DFT results

1. tetragonal (P42/nmc) ZrO2 with Sn on 6.25% of the cation sites, clamped to the polar phase's (001) plane at -2% biaxial strain, in its own lowest orientation, one quasi-random Zr30Sn2O64 cell: r²SCAN (remark: not checked against measurements) shortest edge length of the pseudo-cubic unit cell 4.966 Å, intermediate pseudocubic lattice parameter 5.191 Å, largest of the three pseudocubic cell lengths 5.281 Å
2. low-cristobalite SiO2(101) with 4.9 single silanol groups per square nanometre, reaction O-Mo(NtBu)2(NMe2)* + H2O → O-Mo(NtBu)(NHtBu)(NMe2)(OH)* (addition across a double bond; following O-H* + Mo(NtBu)2(NMe2)2 → O-Mo(NtBu)2(NMe2)* + HNMe2; the grafted Mo is bonded to one O of the surface), cell cross-section 1.63 nm² parallel to the surface: transition-state theory on r2SCAN+rVV10 (remark: not checked against measurements) log10 k_ads→TS (k in s⁻¹) at 400 °C 9.6
3. B3 AlSb, Er_Al: DD-RSH-CAM (remark: this charge state isn't settled) nearest-neighbour Er–Sb distance, charge state +2 3.01 Å, displacement of Er from the lattice site in charge state +2 1.17 Å, nearest-neighbour Er–Sb distance, charge state +1 2.94 Å, displacement of Er from the lattice site in charge state +1 0.69 Å
4. (CH3)3CNH2(a) → (CH3)3CNH(a) + H(a) on the Mo(110) surface with a preadsorbed oxygen density of 10.7 atoms/nm², 1.12 nm² of surface per periodic cell: optB88-vdW//rev-vdW-DF2 (remark: the same calculation in rev-vdW-DF2 missed its lab check on clean surfaces' barriers; the layer has a lower arrangement that the search missed; the barrier may be too high, as the path starts above the reactants' lowest state; the layer rearranges into a higher form than its reference, and a lower one may exist) energy barrier for the surface reaction from the adsorbed initial state 1.43 eV, ΔE_TS relative to the clean surface (gas-phase reference for both) 0.52 eV
5. Ru(0001) (clean), band of the C-H stretch of CH3 bonded to N (the higher in wavenumber of 2 such; 2 modes per cell) at the reacting site before the step NMe2* → MeN=CH2* + H* (earlier: NMe2 is adsorbed alone), cell covering 1.0 square nanometres: GGA-PBEsol mean bond length ⟨r⟩ of the stretching bonds 1.109 Å
6. wurtzite AlN (P63mc), Si on Al's site next to a vacancy of Al, charge -1, spin 1/2, about C1 symmetry, nucleus: Al with 4 N at 1.87 to 1.90 Å, 1.87 Å from the atom with the most spin, the lower in isotropic coupling's size of 2 such: PBEsol on HSE06 geometries ²⁷Al quadrupolar coupling constant 3.58 MHz, spin density integrated over the atom's Voronoi cell 0.003 electrons
7. vacuum-separated Hf0.5Zr0.5O2 (101) slab containing 5 cation planes and constructed from the tetragonal structure (space group P42/nmc), indices based on a 3.6 × 3.6 × 5.2 Å unit cell, alternating Hf/Zr layers, 1 substitution(s) of 2 Cl for one O per 45 Å² on each side: one-shot HSE06 on r2SCAN+rVV10 orbitals and geometries (remark: not checked against measurements; the bare film is only metastable) reaction energy relative to the bare film per O replaced by 2 Cl, consuming HCl and releasing H2O (negative if favorable) -2.025 eV, ΔIP vs. bare film (bulk VBM reference, mean of both surfaces) 1.09 eV
8. amorphous phase of La2Si2O7, reaction Si-O + H2 → Si-H + H-O of one molecule with one Si-O bond, attack on Si with 4 O ligands, at one bond of length 1.63 Å selected for a low TS, leaving O attached to 1 Si and 2 La at 99° and 124° relative to the bond: transition-state theory on r2SCAN+rVV10 (remark: not checked against measurements; a learned potential made the glass; other bonds change too; may be several orders of magnitude too high; the search is unsure in glasses with a metal; the highest of 2 saddles; includes the molecule's move from another atom, where it may react more easily; rough, as the saddle's unstable mode wasn't resolved; a higher saddle may lie on the way; no tunnelling or back reaction) log₁₀ k (k in s⁻¹, from the reactant complex, 25 °C) -0.7
9. interstitial-type H defect near the interface of a monoclinic ZrO2(001) layer on non-crystalline SiO2, host a-SiO2, depth from interface 1: 0.7 Å, bonded neighbors: 1 O at q = +1, 1 Si at q = -1: HISS (remark: one site in one model; one charge is only metastable; its depth differs with its charge; the same calculation in HSE06 missed its lab check) thermodynamic transition level ε(+1/0) referenced to the valence band maximum of monoclinic ZrO2 7.12 eV
10. clean TiN(100) surface, C atom (in CH3O; bonded to 3 H and O) of the adsorbed product of the step MeOH → OMe* + H* (MeOH dissociates at a bond to H), adsorption density 0.86 nm⁻²: RPBE ΔSCF on r2SCAN+rVV10 geometries (remark: not checked against measurements; the program warned about the relaxation's electronic state; the product may have lower forms; the hole is probably overscreened in this small cell) core-level C 1s binding-energy shift (relative to C bonded to 3 H and O in gaseous MeOH, after adding the adsorbate-free surface's work function) -3.06 eV
11. Si-doped GaAlAs2 (P-4m2, 1.4×10²¹ cm⁻³, 12.5% of Al sites substituted), chemically ordered alloy, periodic neutral impurities, r2SCAN lattice of the undoped host, spin-orbit coupling neglected: r²SCAN (remark: the same calculation in HSE06 missed its lab check) increase in the optical gap ΔE_g,opt (undoped host, rigid bands, equal electron density) 0.504 eV, m*_e,opt of the undoped host in the RBA at matched carrier density 0.366 m₀, unscreened Drude plasma frequency of the pure host with equivalent rigid-band electron doping 2.27 eV
12. V_O in amorphous In-Sn-Zn-O (In:Sn:Zn = 4:1:1 at. ratio), averaged over sites: HISS + transition-state theory with r2SCAN prefactors (remark: a learned potential made the glass; not checked against measurements; only 5 of 24 sites gave a value; in r2SCAN it would probably ionise first at most sites; a larger cell would probably lower r2SCAN's barrier at most sites) log10(k/s⁻¹) for the lowest-barrier vacancy jump at 100 °C, q = 0 -14.8, log10(k/s⁻¹) for the lowest-barrier vacancy jump at 250 °C, q = 0 -6.6, log10(k/s⁻¹) for the lowest-barrier vacancy jump at 400 °C, q = 0 -2.0
13. ZrSi2 (Cmcm, #63), freestanding 0.59-nm-diameter nanowire oriented along the [100] direction, 6 atoms per unit cell, composition Zr2Si4: r²SCAN (remark: not checked against measurements; magnetic here, unlike the bulk, perhaps spuriously) energy ΔE above the bulk crystalline phase (T = 0 K) 1.490 eV/atom, (E − E_bulk)/A at 0 K (A the nominal surface area) 2.10 J/m^2
14. transition state for F diffusion into Si/Ti-terminated Ti5Si3(0001), the weakest-bound atom of a 4.2 F atoms/nm² adlayer (2 per cell), others kept on the surface, between its most stable site within 2.15 Å below the surface and that 2.15–4.3 Å deep: rev-vdW-DF2 z(F) − z(top atoms of clean surface) -2.44 Å, shortest d(F–Ti) 1.99 Å, minimum separation between this F and the remaining F adatoms 3.48 Å, QTAIM charge of F -0.86 e
15. dimer-reconstructed (100) face of Si0.5Ge0.5 with OH bound to each dimer's silicon atom and H to its germanium partner, alternating sides along the row, etch step (*GeH)(*Si)2Si(OH) + HF(g) + HF(g) → (*GeH)(*Si)2SiF + HF(g) + H2O(g) (HF replacing OH, with a second HF as the proton's relay), Si site with initial bond lengths Si–O 1.66 Å, Si–Si 2.35 and 2.36 Å, Si–Ge 2.47 Å, cleavage of the 1.66 Å bond, 1.22 nm² surface cell: transition-state theory on r2SCAN+rVV10 (remark: this method missed its lab check on barriers; one random arrangement of the alloy; the products lie above the transition state) log10 of the elementary-step rate constant in s⁻¹ from the adsorbed state at T = 25 °C -3.2, log10 of the elementary-step rate constant in s⁻¹ from the adsorbed state at T = 250 °C 3.1, log10 of the elementary-step rate constant in s⁻¹ from the adsorbed state at T = 600 °C 6.5
16. diamond cubic Si, Zn_Si-S_Si pair, charge +1, spin 1/2, about Cs symmetry, nucleus: Si with 4 Si at 2.35 to 2.37 Å, 2.36 Å from the atom with the most spin, mean of 2 alike: PBEsol on HSE06 geometries (remark: probably depends on the cell's size; the isotropic part lacks core polarization) isotropic HFCC of ²⁹Si -5.71 MHz, silicon-29 dipolar hyperfine coupling constant (A∥ − A_iso)/2 -3.93 MHz
17. bare Cu(111), N atom (in NH2; bonded to 2 H, and to 2 Cu of the surface; one of 2 alike) of the adsorbed product of the step N2H4 → NH2* + NH2* (N2H4 dissociates at its N-N bond), coverage 1.14 per nm²: RPBE ΔSCF on r2SCAN+rVV10 geometries (remark: not checked against measurements; the product may have lower forms) E_B(N 1s) + Φ(adsorbate-free surface) − E_B(N 1s, N bonded to 2 H and N in N2H4 gas) -3.70 eV
18. IrO2 adsorbed on Ir(100): detailed balance with unit sticking on r2SCAN+rVV10//rev-vdW-DF2 (remark: the same calculation in rev-vdW-DF2 missed its lab check on binding energies) log10 k_des(200 °C) in s⁻¹ -39.4, log10 k_des(300 °C) in s⁻¹ -29.4, log10 k_des(400 °C) in s⁻¹ -22.4
19. short-circuited LaNiO3/PbZr0.5Ti0.5O3/LaNiO3 (001) capacitor with a tetragonal P4mm film and LaO-terminated electrodes, 17 cation planes thick, ending in (Zr,Ti)O2, ordered alloy, cubic perovskite LaNiO3 strained to fit the film, abrupt single-domain model, at the interface that the polarization points toward: r2SCAN+rVV10 (remark: not checked against measurements; the electrode is strained by up to 5.1%) N_contacts/A for Ti(film)–O(electrode) 3.1 per nm², min. contact length (film Ti to electrode O) 1.78 Å, average length of interfacial contacts between Ti atoms of the film and O atoms of the electrode 1.78 Å, N_contacts/A for Zr(film)–O(electrode) 3.1 per nm², min. contact length (film Zr to electrode O) 1.97 Å, average length of interfacial contacts between Zr atoms of the film and O atoms of the electrode 1.97 Å
20. second transition state in the aqueous cleavage of the Si-C bond of Si(OH)3-CH3 (a low-k organosilicate cluster model) by OH⁻, 4 further explicit waters, etchant at 1 mol/L, associative path; at this point: Si-C breaks and H transfer: ωB97M-V/SMD//B3LYP-D4 WBI of the Si–C bond to the leaving group 0.19, intrinsic atomic orbital partial charge on the central silicon atom 1.88 e, IAO atomic charge on the departing C atom -1.07 e
21. S substituting for Si near the interface between Si4O5N2 and Si(001), 2.9 Å from interface 1 on the Si side: r²SCAN (remark: one site in one model; the same calculation in HSE06 missed its lab check) (+2/+1) charge transition level above the Si VBM 0.00 eV, (+1/0) charge transition level above the Si VBM 0.65 eV
22. amorphous oxide of In and Zn in the atomic ratio 1:2, Zn atom (neighbours O at 1.97, 1.97 and 1.97 Å; H at 1.73 Å; nearest metal In at 3.00 Å; 1.73 Å from the defect) at an O vacancy with two H 4.3 Å away (charge 0; as two H on metals; the missing O was bonded to 4 In; the metals nearest to the vacant site are In at 2.2 Å, In at 2.7 Å, In at 2.7 Å, In at 2.9 Å and Zn at 3.0 Å): HSE06 on r2SCAN geometries (remark: such values missed their lab check; a learned potential made the glass; includes a lasting rearrangement of the glass) ⁶⁷Zn quadrupolar coupling constant C_Q 16.8 MHz, electric field gradient asymmetry parameter 0.65
23. amorphous oxide of In and Zn in the atomic ratio 2:1, Zn atom (bonded to 4 O at 1.92 to 1.99 Å), non-defective cell, melt-quench realization 4: r²SCAN (remark: such values missed their lab check; a learned potential made the glass) ⁶⁷Zn quadrupolar coupling constant C_Q -8.3 MHz, electric field gradient asymmetry parameter 0.73
24. cubic Y2O3 (Ia-3), Al on Y's site next to N on O's site, charge +2, spin 1/2, on the Y site with 6 O at a mean 2.28 Å, about C1 symmetry, nucleus: Y with 6 O at 2.19 to 2.54 Å, 3.47 Å from the atom with the most spin: r2SCAN on HSE06 geometries (remark: the isotropic part lacks core polarization) A_iso(⁸⁹Y) -5.59 MHz, Y-89 axial HFCC b (A∥ = a_iso + 2b) -0.86 MHz